Calculated properties

| Compound | Space group | Case | Method | Remark | Result |
|---|---|---|---|---|---|
| CSi | P63mc, #186 | F_C at the Si core of the vacancy-type Frank partial, 4H polytype, b = 1/4[0001], line direction ⟨11-20⟩, fault plane (0001), lowest-energy core found, one defect every 12.3 Å along the line | HSE06 on r2SCAN geometries | the same calculation in r2SCAN missed its lab check in Si | binding energy to the dislocation (positive = attractive) at a Fermi level 0.59 eV above the VBM 1.57 eV; binding energy to the dislocation (positive = attractive) at a Fermi level 2.27 eV above the VBM 3.51 eV |
| Si | Fd-3m, #227 | Si-site Mo impurity at the 30-degree Shockley partial dislocation, Burgers vector 1/6⟨112⟩, line along ⟨110⟩, glide plane (111), core structure: glide set, with its core atoms paired along the line, one defect per 15.4 Å of line | r2SCAN | this method missed its lab check | binding energy to the dislocation (positive = attractive) at a Fermi level 0.14 eV above the VBM 0.55 eV; binding energy to the dislocation (positive = attractive) at a Fermi level 0.73 eV above the VBM 0.70 eV |